DFT results

RPBE//rev-vdW-DF2 predicts that H atom transfer from adsorbed SiHI2 to the Si-terminated (112) surface of tetragonal WSi2, leaving SiI2* (remark: not checked against measurements; a pose with a barely broken bond is lower) has a ΔE_rxn (species adsorbed separately) of -0.28 eV.
RPBE//rev-vdW-DF2 predicts that the reaction Mo(NH)F3* → Mo(NH)F2* + F* on Mo/N-terminated β-Mo2N(001) (remark: this method puts whole depositions too far uphill) has a ΔE_rxn (species adsorbed separately) of 0.18 eV.
RPBE//rev-vdW-DF2 gives the reaction HCl* → Cl* + H* on Al/Sc-terminated Al3Sc(111) (remark: not checked against measurements) a ΔE_rxn (species adsorbed separately) of -1.61 eV.
r2SCAN+rVV10//rev-vdW-DF2 predicts that Ir(CH3C(O)CC(CH3)O)* → Ir* + CH3C(O)CC(CH3)O* on Ir(211) (remark: this method puts whole depositions too far uphill) has a ΔE_rxn (species adsorbed separately) of -0.13 eV.